1. W4Si [I4/m], (231) surface: r2SCAN WF 4.50 eV